First-principles data

optB88-vdW//r²SCAN+rVV10 run on amorphous HfO2 with 6.7 F per nm², inhibitor layer of butanethiol (bound by BuSH + F* → C4H9S* + HF), 1.19 nm² cell (remark: r2SCAN+rVV10 missed its lab check on layers' densities and losses; one patch of a glass that a learned potential made; sensitive to the site; the full layer is unfavourable at 200 °C and 100 Pa; the slab has a lower form; this layer may not form) finished: saturated surface coverage, with filling stopped when sites run out or the energy gain per further molecule is more than 0.8 eV below that of the first = 4.2 molecules per nm²
r²SCAN-D4//PBE0-D3(BJ) run on gas-phase reaction Pb(NEt2)2 → PbH(NEt2) + EtN=CHMe (remark: not checked against measurements) finished: reaction enthalpy at 298 K = 84.1 kJ/mol
rev-vdW-DF2//r²SCAN+rVV10 run on amorphous GaF3, reaction Ga* + 3 F* → Ga vacancy + GaF3(g) at a top Ga atom (originally bonded to 5 F), 1.39 nm² cell (remark: not checked against measurements; one site of one small amorphous model) finished: desorption energy of the volatile etch product = 2.46 eV
transition-state theory on optB88-vdW//r²SCAN+rVV10 run on pristine TiN(100), reaction [C2H5O]* + Ru(PhEt)(Et-chd) → [C2H5O]Ru(PhEt)* + Et-chd (Ru(PhEt)(Et-chd) = (1-ethyl-1,4-cyclohexadiene)(ethylbenzene)ruthenium) at a full inhibitor layer of ethanol (bound by EtOH → C2H5O* + ½ H2; 6.7 per nm²), supercell area 1.78 nm², p_gas = 10 Pa (remark: not checked against measurements; from a constrained structure, not a true saddle; its electronic state is in doubt; with estimated vibrations) finished: Arrhenius parameter Ea for the rate constant from the adsorbed state at 250 °C = 5.91 eV, log10(k/s⁻¹) from the adsorbed state at 250 °C = -43.0
r²SCAN+rVV10//rev-vdW-DF2 run on the reaction PO* → O* + P* on Si-terminated C54-TiSi2(111) (remark: not checked against measurements) finished: reaction energy relative to isolated adsorbed species, without coadsorbate interactions = -1.05 eV
r²SCAN+rVV10 run on silanol-terminated alpha-cristobalite SiO2 (101) surface, 4.9 OH nm⁻², all single silanols, etch step (*CH2)2(*O)SiF + HF(g) + HF(g) → (*CH2)(*O)SiF2 + *CH3 + HF(g) (HF breaking the Si-C back bond, with a second HF as the proton's relay; CH2 in place of two of the site's O neighbours), cell area 1.63 nm² finished: change in zero-point energy from the adsorbed state to the transition state = -0.12 eV, zero-point vibrational energy correction to the TS energy, with separated reactants as the zero of energy = 0.04 eV, zero-point correction to the joint adsorption energy of both molecules before they react = 0.16 eV, zero-point energy correction to the reaction energy, from separated reactants to separated products = 0.12 eV
rev-vdW-DF2 run on clean AlN(10-10), band of the free N-H stretch of weakly hydrogen-bonded NH2 bonded to Al and N (one mode per cell) at the reacting site after the step N2H4(g) → N2H3* + H* (at two bonded surface atoms (bare Al and bare N)), simulation cell of 1.2 nm² (remark: the product may have lower forms) finished: ω_harm = 3324 cm⁻¹
r²SCAN + T-matrix and Boltzmann transport run on 4H-SiC, bismuth incorporated on the silicon sublattice, 4H structure, h site of the Si sublattice, defect charge +1, scattering by free carriers omitted, mean over directions (remark: this method missed its lab check on dopants that give free carriers; the defect's scattering is probably a little low) finished: 300 K lattice thermal conductivity at a defect density of 1E17 cm-3 = 421 W m-1 K-1, lattice thermal conductivity κL (300 K, 1e18 defects/cm³) = 384 W m-1 K-1, κph (T = 300 K, n_def = 1 × 10¹⁹ cm⁻³) = 287 W m-1 K-1, κ_latt(300 K) at a defect concentration of 1×10²⁰ cm⁻³ = 134 W m-1 K-1
scalar-relativistic CCSD(T) run on an isolated pair of neutral Ne and I atoms, lowest electronic state found, relative to the separate atoms (remark: not checked against measurements) finished: interaction energy at a separation of 3 Å = 0.045 eV
PBEsol ΔSCF on r²SCAN+rVV10 geometries run on bare NiSi (010) substrate (Pnma axes, b < a, c), Si atom (bonded to 3 C and N) of intact adsorbed SiMe3(NMe2), surface concentration Γ = 0.89 nm⁻² (remark: its lab check passed, but had no case like this; the thin slab distorts; the surface is metastable, as it has a lower form; the hole is probably overscreened in this small cell) finished: Si 2p3/2 binding energy (referenced to the Fermi level, calibrated to one measured line) = 101.66 eV, Si 2p3/2 binding energy shift relative to the substrate peak = 1.89 eV
LAK on r²SCAN geometries run on amorphous phase of InGaZnO4 (270 K/ps quench), O atom (bonded to 2 Ga and 1 Zn; 2.70 Å from the defect) at an O vacancy holding one H (charge +1; as H on metal; the missing O was bonded to 1 In, 1 Ga and 2 Zn; nearest metals Ga at 1.9 Å, In at 2.2 Å, Zn at 2.3 Å, Zn at 2.5 Å and Zn at 3.6 Å) (remark: such values missed their lab check; a learned potential made the glass; includes a lasting rearrangement of the glass) finished: ¹⁷O quadrupolar coupling constant C_Q = 4.67 MHz
PBEsol on HSE06 geometries run on a-SiO2 on a-InGaZnO4, mean line of the regular Zn atoms inside the amorphous InGaZnO4 in a stack (remark: one small model of the interface) finished: σ(ΔEB) over atoms for Zn 2p (initial state) = 0.22 eV
r²SCAN with spin–orbit coupling + Boltzmann transport with a constant mean free path run on rhombohedral zirconium oxide Zr3O (R32), geometry optimized at the r²SCAN level (remark: the same calculation in r2SCAN missed its lab check; so anisotropic that a polycrystal's value can lie far from the mean) finished: effective carrier density derived from the magnitude of the averaged Hall coefficient at 295 K = 1.75 ×10²² cm⁻³, Hall mobility μH at 295 K per nanometer of mean free path = 0.843 cm²/Vs
a mean-field microkinetic model on rev-vdW-DF2 (worse than guessing on published processes) run on thermal ALD of NiSi2 on Si-terminated NiSi2(111) from Ni(CO)4, then SiH3Cl, doses: 10 Pa for 2 s then 100 Pa for 10 s, with 5 s purges (remark: this model missed its lab check; growth from the precursor alone may be false; the model has no sink for the precursor's carbon, so any that stays limits growth; some by-products' volatility is assumed; saturation is unsure, as dense layers rebuild the surface; no growth of NiSi2; that may be false, as this functional puts deposition too far uphill; not yet steady) finished: net Ni loading per cycle at T = 200 °C = 0.061 atoms/nm², net Si loading per cycle at T = 200 °C = 0.023 atoms/nm²
hybrid DFT (HSE06) run on Si•(Si₂Ge) dangling bond near the SiO2/Si0.75Ge0.25(110) interface with the Si0.75Ge0.25 held to the Si in-plane lattice, 0.9 Å from interface 2 on the Si0.75Ge0.25 side (remark: one site in one model; this method failed its lab check on Si and SiC) finished: 0/-1 CTL relative to the Si0.75Ge0.25 VBM = 0.89 eV
r²SCAN + dilute-defect thermodynamics run on orthorhombic hafnium silicide HfSi2 (Cmcm), hafnium antisite on the silicon site, Wyckoff site with 4 equivalent positions per conventional cell, point symmetry m2m, lowest such form identified (remark: not checked against measurements) finished: effective defect formation energy E_f,eff from the local Arrhenius slope of concentration at 300 °C, stoichiometric compound = 3.42 eV, Arrhenius formation energy at 300 °C in Hf-rich material (0.2 at.% excess Hf) = 1.53 eV, Arrhenius formation energy at 300 °C in Si-rich material (0.2 at.% excess Si) = 4.36 eV